With r2SCAN+rVV10, we obtain for the band of the antisymmetric Si-O stretch of O bonded to two Si (one mode per cell) at the reacting site after the step O-H* + Si(nPr)(OMe)3 → O-Si(nPr)(OMe)2* + MeOH on (101) surface of α-cristobalite SiO2 with 4.9 Q³ silanols/nm² (1.6 nm² cell) (remark: the product may have lower forms) a mean length of the stretching bonds of 1.615 Å, a Cartesian force constant between the bond's two atoms (along the bond) of 26.3 eV/Å² and a share of the named motion in the band of 71 %.
With r2SCAN, we obtain for a Zn atom (bonded to 4 O; 3.67 Å from the defect) at an O vacancy (charge 0; the missing O was bonded to 3 Ga; nearest metals Ga at 1.5 Å, Ga at 1.7 Å, Ga at 2.7 Å, Zn at 3.1 Å and Zn at 3.2 Å) in a-GaZnO (Ga:Zn = 1:1) (remark: not checked against measurements; a learned potential made the glass; with the core hole its sign may differ) an initial-state Zn 1s binding-energy shift (relative to its element's mean in the defect-free film) of -0.10 eV and an initial-state Zn 1s binding-energy shift (relative to the same atom without the defect) of -0.19 eV.
Calculations on the gas-phase reaction Hf(GeH3)Cl3 → HfCl3 + GeH3 with PBE0-D3(BJ) (remark: not checked against measurements) yield a bond dissociation enthalpy at 298 K of 248.7 kJ/mol and a reaction entropy at 298 K and 1 bar of 156 J/(mol K).
Calculations on the intermediate in the aqueous cleavage of the Ge-Ge bond of Ge(GeH3)2(OH)-GeH3 (a cluster model of germanium) by HF2⁻ (3 further explicit waters, etchant at 1 mol/L, direct path with no adduct; at this point: with the bond broken and a new group on the center) with ωB97M-V/SMD//B3LYP-D4 yield an intrinsic atomic orbital charge on the central Ge of 0.94 e, an intrinsic atomic orbital charge on the leaving Ge of -0.38 e and a Ge-F Wiberg bond order (new bond) of 0.56.
With transition-state theory on rev-vdW-DF2//r2SCAN+rVV10, we obtain for bis(ethylcyclopentadienyl)ruthenium adsorbed on a full inhibitor layer of butanoic acid (bound by nPrCOOH + NH2* → C4H7O2* + NH3; 4.3 per nm²), less one molecule per cell, on a-Si3N4 with 4.3 NH2/nm² and 4.3 NH/nm² (1.16 nm² cell) (remark: not checked against measurements; one patch of a glass that a learned potential made; the slab has a lower form; with estimated vibrations) a Arrhenius activation energy of molecular desorption (250 °C) of 0.57 eV, a log10 of the rate constant of molecular desorption in s⁻¹ (150 °C) of 11.4 and a log10 of the rate constant of molecular desorption in s⁻¹ (250 °C) of 12.7.
With PBEsol, we obtain for diffusion of the Al vacancy in bulk CsCl-type RhAl (remark: not checked against measurements) a migration barrier of 2.15 eV.
Calculations on the reaction Hf(NMe2)4 → C8H23HfN4* + H* (by C-H scission; Hf(NMe2)4 = tetrakis(dimethylamido)hafnium) at a full inhibitor layer of pyridine (bound by pyridine → C5H4N* + ½ H2; 4.7 per nm²), less one molecule per cell, on bare W(110) (1.48 nm² cell, gas at 10 Pa) with transition-state theory on rev-vdW-DF2//r2SCAN+rVV10 (remark: not checked against measurements; assumes that the H is carried off; the inhibitors move aside, over an unknown barrier; with estimated vibrations) yield a log10 of the net rate per site in s⁻¹, ignoring competing reactions (150 °C) of -12.3, a log10 of the net rate per site in s⁻¹, ignoring competing reactions (250 °C) of -11.3 and a log10 of the net rate per site in s⁻¹, ignoring competing reactions (350 °C) of -10.5.
With ωB97X-D3(BJ), we obtain for gaseous nPrCHO⁺ (doublet, cation of: butanal) a zero-point energy of 3.011 eV.
With ωB97M-V//ωB97X-D3(BJ), we obtain for the gas-phase oxidative addition Ir(CH2CHCH2)(CO)3 + HCl → IrH(CH2CHCH2)Cl(CO)3 a Eckart tunneling factor at the highest transition state (100 °C) of 1.4, a Eckart tunneling factor at the highest transition state (200 °C) of 1.2, a Eckart tunneling factor at the highest transition state (300 °C) of 1.1 and a Eckart tunneling factor at the highest transition state (400 °C) of 1.1.
With transition-state theory on rev-vdW-DF2//r2SCAN+rVV10, we obtain for the reaction [CH3O3S]* + MoO2Cl2 → Cl* + [CH3O3S]MoO2Cl at a full inhibitor layer of methanesulfonic acid (bound by MeSO3H + OH* → CH3SO3* + H2O; 3.6 per nm²), less one molecule per cell, on amorphous Al2O3 with 7.2 OH per nm² (1.11 nm² cell, gas at 10 Pa) (remark: not checked against measurements; one patch of a glass that a learned potential made; the slab has a lower form; with estimated vibrations) a log10 of the net rate per site in s⁻¹, ignoring competing reactions (250 °C) of -6.6, a log10 of the net rate per site in s⁻¹, ignoring competing reactions (400 °C) of -5.3 and a log10 of the net rate per site in s⁻¹, ignoring competing reactions (550 °C) of -4.4.
With r2SCAN+rVV10, we obtain for rock salt AlN with Zn on 8.33% of the cation sites and V on 4.17% of the cation sites (stress-free, one quasi-random Al42Zn4V2N48 cell) a volume per cation site of 16.82 Å³.
With PBEsol ΔSCF on r2SCAN+rVV10 geometries, we obtain for an Al atom (bonded to 3 Cl, and to O of the surface) of intact adsorbed AlCl3 on Ir(111) slab with a p(2×2) array of O adatoms in threefold fcc positions (¼ monolayer) (coverage 0.98 per nm²) (remark: its lab check passed, but had no case like this; its calibration, in a metal, may not carry over) a core-level Al 2p3/2 binding energy (from the Fermi level, calibrated to one measured line) of 73.90 eV.
With r2SCAN, we obtain for an O atom (bonded to 3 In at 2.00 to 2.10 Å) in low-density amorphous structure of InGaZnO4 at 5.53 grams per cubic centimetre (defect-free, quenched sample 3) (remark: such values missed their lab check; a learned potential made the glass) a quadrupole coupling C_Q of ¹⁷O of 6.16 MHz and a field-gradient asymmetry η of 0.44.
With RPBE//rev-vdW-DF2, we obtain for the reaction COH* → CO* + H* on Al/Ni-terminated NiAl(110) an activation barrier from the adsorbed reactant of 1.24 eV.
With HSE06, we obtain for ThMn12-type TiBe12 (r2SCAN structure) a mean Fermi velocity of 7.62 ×10⁵ m/s.
With DD-RSH-CAM, we obtain for an Au interstitial (Au(i)) in zinc blende GaAs [F-43m] (remark: a lower state may be missing; spin-orbit coupling matters here, and is left out; less sure for a partly filled d or f shell; this method missed its lab check) a transition level above valence band (+1/-1) of 1.29 eV and a transition level below conduction band (+1/-1) of 0.28 eV.